Simulation summary

1. Cr5(PO4)4 (space group P-1, #2): r2SCAN+U slope of Eg versus pressure -12.6 meV/GPa, theoretical change in band gap per unit volumetric strain 1.06 eV, d ln μ/d ln V of the magnetic moment μ 0.09, inverse volume compressibility 83.9 GPa
2. Ti2O(PO4)2 (space group P-1, #2): HSE06 theoretical energy gap 4.80 eV
3. La3Ni2Ge3 (space group Cmcm, #63): r2SCAN 4s orbital population per Ge atom (occupied states) 1.4, occupied Ge 4s band center relative to the Fermi level -8.28 eV, 4p orbital population per Ge atom (occupied states) 3.0, occupied Ge 4p band center relative to the Fermi level -2.20 eV
4. ScHfZr4 (space group Immm, #71): r2SCAN avg. Im ε_inter for λ from 800 to 2500 nm 44
5. LaRh3SiB (space group Cmcm, #63): r2SCAN mean atoms-in-molecules (AIM) basin volume for La 20.8 Å3, mean atoms-in-molecules (AIM) basin volume for Rh 19.6 Å3, mean atoms-in-molecules (AIM) basin volume for Si 13.0 Å3, mean atoms-in-molecules (AIM) basin volume for B 7.4 Å3
6. Zr6Ni20P13 (space group P-6, #174): r2SCAN mean atoms-in-molecules (AIM) basin volume for Zr 13.0 Å3, mean atoms-in-molecules (AIM) basin volume for Ni 10.7 Å3, mean atoms-in-molecules (AIM) basin volume for P 14.6 Å3
7. Sc2FePt9 (space group P4/mmm): r2SCAN K0 228 GPa
8. Zr2Pd2CuAgIn2 (space group P-4m2): r2SCAN Cu quadrupolar coupling constant CQ (absolute value) 0.608 MHz, highest Cu NQR frequency 0.304 MHz, principal component of the electric field gradient at the silver site 0.42 ×10²¹ V/m², η of the EFG at Ag 0.00, principal component of the electric field gradient at the indium site -1.01 ×10²¹ V/m², η of the EFG at In 0.90
9. Sr2CaO3 (space group Fddd): HSE06 theoretical minimum direct band gap 4.89 eV, theoretical Eg^SOC 4.87 eV
10. LaAlH6 (space group R-3m, #166): r2SCAN shifted to the HSE06 gap energy at which direct absorption first reaches 1 per micrometre 4.04 eV, theoretical onset energy in excess of the band gap Eg 0.68 eV, energy at which direct absorption first reaches 10 per micrometre 4.41 eV, absorption coefficient at 589 nm from direct transitions 0.00 per μm, theoretical maximum power conversion efficiency of a 0.5 μm thick solar cell from direct absorption 0.0 %
11. Rh2PdZn4 (space group I4/mmm, #139): r2SCAN V/N 14.8 Å3/atom
12. Mg14FeBi (space group P-6m2, #187): r2SCAN V/N 22.1 Å3/atom
13. VMoPd4 (space group P4/mmm, #123): r2SCAN closest V–Pd contact distance 2.68 Å, closest Mo–Pd contact distance 2.74 Å
14. Mg4RhCu (space group I422, #97): r2SCAN principal component of the electric field gradient at the copper site -9.43 ×10²¹ V/m², η of the EFG at Cu 0.00, Cu quadrupolar coupling constant CQ (absolute value) 50.2 MHz, highest Cu NQR frequency 25.1 MHz
15. CmHPo (space group P-6m2, #187): r2SCAN density-of-states mass of conduction electrons 0.61 m_0, effective conduction band density of states (300 K) 1.2e+19 cm^-3, ΔE to next CB (same spin) 0.09 eV, hole effective mass mp* 0.64 m_0, hole density-of-states effective mass 1.5 m_0, effective density of states for holes at room temperature 4.7e+19 cm^-3
16. Sr6Sn2O (space group P21/c): r2SCAN principal component of the electric field gradient at the tin site -3.24 ×10²¹ V/m², η of the EFG at Sn 0.84, principal component of the electric field gradient at the oxygen site -0.103 ×10²¹ V/m², η of the EFG at O 0.85, O quadrupolar coupling constant CQ (absolute value) 0.064 MHz, highest O NQR frequency 0.017 MHz